First-principles data

- a-Si3N4 slab terminated by NH2 (4.3 nm⁻²) and NH (4.3 nm⁻²), reaction N-H* + SiMe3(NHSiMe3) → N-SiMe3* + SiMe3(NH2) (SiMe3(NHSiMe3) = hexamethyldisilazane), 1.16 nm² cell, gas at 10 Pa: transition-state theory on rev-vdW-DF2//r2SCAN+rVV10 (remark: this method missed its lab check on sticking probabilities; its edge-sharing tetrahedra may be unusually reactive; one patch of a glass that a learned potential made; the slab has a lower form) log₁₀ of the net reaction rate per surface site (s⁻¹) at 150 °C, side reactions ignored -12.8, log₁₀ of the net reaction rate per surface site (s⁻¹) at 250 °C, side reactions ignored -10.8, log₁₀ of the net reaction rate per surface site (s⁻¹) at 350 °C, side reactions ignored -9.4, log₁₀ of the net reaction rate per surface site (s⁻¹) at 450 °C, side reactions ignored -8.3
- amorphous 5:1:3 indium-gallium-zinc oxide, O atom (neighbours In at 2.13 Å (which has 6 O), In at 2.25 Å (5 O), In at 2.28 Å (6 O), In at 2.30 Å (6 O)), defect-free, quenched sample 2: r2SCAN ΔSCF (remark: not checked against measurements; a learned potential made the glass) ΔEB(O 1s) with respect to the pristine-film O average -0.60 eV